DFT results

| compound | system | theory | remark | barrier for a neighbouring Ru atom to hop in [eV] |
|---|---|---|---|---|
| Ru vacancy in amorphous Ru72B28 | mean over sites | RPBE on r2SCAN geometries | not checked against measurements; a learned potential made the glass; sites were chosen for an easy hop of the host's atom | 0.71 |